DFT results

Compound & Space group & Method & Result \\
\hline
SnSbTe$_{4}$ & C2/m & r²SCAN+rVV10 & calculated single-layer band gap 0.00 eV \\
ThSbNSe$_{2}$ & P4/nmm & HSE06 & calculated single-layer band gap 0.22 eV \\
NiSe2I & C2/m & r²SCAN+rVV10 & calculated single-layer band gap 0.00 eV \\
LiInSn$_{2}$Cl$_{6}$ & R3 & HSE06 & calculated single-layer band gap 3.97 eV \\
Al2P2Se6 & R3 & r²SCAN+rVV10 & calculated single-layer band gap 0.99 eV; calculated minimum direct band gap of the monolayer 1.39 eV \\
MnSn$_{2}$F$_{6}$ & P$\bar{3}$m1 & r²SCAN+U+rVV10 & calculated single-layer band gap 3.75 eV; calculated SOC-included band gap E$_{g}$ of the monolayer 3.75 eV \\
C4H2N5NaO & P21/c & HSE06 & calculated single-layer band gap 5.04 eV \\
tungsten diselenide & P$\bar{6}$m2 & HSE06 & calculated single-layer band gap 2.04 eV \\
Cr$_{2}$AsTe$_{6}$ & P$\bar{3}$1m & r²SCAN+rVV10 & calculated single-layer band gap 0.00 eV \\
SnSe$_{5}$ & C2/m & r²SCAN+rVV10 & calculated single-layer band gap 0.93 eV; calculated minimum direct band gap of the monolayer 1.20 eV; calculated SOC-included band gap E$_{g}$ of the monolayer 0.93 eV \\
InSbS$_{3}$ & C2/m & HSE06 & calculated single-layer band gap 1.90 eV \\
Bi2O3 & Pbcn & HSE06 & calculated single-layer band gap 3.98 eV \\
InTe & R-3m & HSE06 & calculated single-layer band gap 2.23 eV \\
Hf$_{2}$AsTe$_{2}$ & R$\bar{3}$m & r²SCAN+rVV10 & calculated single-layer band gap 0.00 eV \\
KHg$_{2}$F$_{6}$ & C2/m & r²SCAN+rVV10 & calculated single-layer band gap 0.00 eV \\
RbReO$_{2}$F$_{4}$ & P$\bar{4}$2$_{1}$m & HSE06 & calculated single-layer band gap 5.07 eV \\
InRhCl$_{6}$ & C2 & HSE06 & calculated single-layer band gap 3.82 eV \\
CoSeCl & P3m1 & HSE06 & calculated single-layer band gap 2.88 eV \\
nickel gallium sulfide & P$\bar{3}$m1 & r²SCAN+rVV10 & calculated single-layer band gap 1.20 eV \\
Hf$_{2}$PS$_{2}$ & R$\bar{3}$m & r²SCAN+rVV10 & calculated single-layer band gap 0.00 eV \\
YbHAt & P4/nmm & HSE06 & calculated single-layer band gap 2.69 eV \\
Mg$_{3}$CoCl$_{8}$ & R$\bar{3}$m & HSE06 & calculated single-layer band gap 4.51 eV \\
manganese disulfide & R$\bar{3}$m & HSE06 & calculated single-layer band gap 0.72 eV \\
zinc hypophosphite & Pmma & HSE06 & calculated single-layer band gap 6.28 eV \\
V$_{2}$Te$_{2}$O$_{7}$F$_{2}$ & P$\bar{1}$ & HSE06 & calculated single-layer band gap 3.72 eV \\
Ge$_{3}$Sb$_{2}$O$_{9}$ & P6$_{3}$/m & r²SCAN+rVV10 & calculated single-layer band gap 4.78 eV; calculated minimum direct band gap of the monolayer 4.78 eV; calculated SOC-included band gap E$_{g}$ of the monolayer 4.67 eV \\
YPSe$_{2}$S$_{2}$ & P$\bar{1}$ & HSE06 & calculated single-layer band gap 2.96 eV \\
ytterbium oxychloride & R$\bar{3}$m & HSE06 & calculated single-layer band gap 4.48 eV \\
Ca$_{4}$C$_{3}$S & R3m & r²SCAN+rVV10 & calculated single-layer band gap 0.00 eV \\
YAlTe3 & Ama2 & r²SCAN+rVV10 & calculated single-layer band gap 1.34 eV; calculated SOC-included band gap E$_{g}$ of the monolayer 1.19 eV \\
EuAl$_{2}$Cl$_{8}$ & P2/c & HSE06 & calculated single-layer band gap 4.31 eV \\
CaPbBr$_{4}$ & P2/m & HSE06 & calculated single-layer band gap 4.25 eV \\